Simulation summary

With DFT (r2SCAN), we obtain for Y-for-Zr substitution in a monoclinic ZrO2(010) stack with TiN(001) electrodes on both sides and 5.5 extra O per nm² (2.9 Å from the electrode's outer plane at interface 1, at a site bonded to 7 O, 9.2×10¹³ per cm²) (remark: one site in one model; not checked against measurements) a formation energy at the electrode's Fermi level (against hcp Y and hcp Zr) of -0.18 eV. With LAK, we obtain for an oxygen vacancy in a stack of a-HfO2 between two TiN(001) electrodes (5.5 angstrom from the electrode's outer atomic plane at interface no. 2, inside non-crystalline HfO2, bonding partners 3 Hf, 8.6×10¹³ per square centimetre) (remark: one site in one model; includes another atom's leaving its site; includes a wider rearrangement of the stack; not checked against measurements) a defect formation energy at the electrode Fermi level, referenced to O2 molecules of 6.54 eV, an O scavenging energy, site to electrode interstitial (negative if favorable) of 8.44 eV, an energy cost of moving oxygen from this site into an existing nitrogen vacancy in the electrode (negative when favourable) of 2.02 eV and an O transfer energy from this site to the nearer interface (negative = favourable) of 1.60 eV.